Pb3SnS4 (P-1), C2/m order with 42% unlike pairs; PBEsol; volume 25.1 Å³ per atom
ZrSn2S6 (P-3m1); r²SCAN+D3(BJ); volume 22.8 Å³ per atom
Sc3LuLi4Te8 (C2/m); HSE06; volume 25.9 Å³ per atom
HfNiC2 (P4/nmm); r²SCAN; volume 10.0 Å³ per atom
W3MoCu2Co10 (P4/mmm); PET-OMat-S (machine-learned potential); volume 11.8 Å³ per atom
NaBSe2 (I-42d); vdW-DF-C09; volume 19.8 Å³ per atom
Ni2Sn3 (P-3m1); PBEsol; volume 18.5 Å³ per atom
SnCdPb2Te4 (R3m); PET-OMat-S (machine-learned potential); volume 33.2 Å³ per atom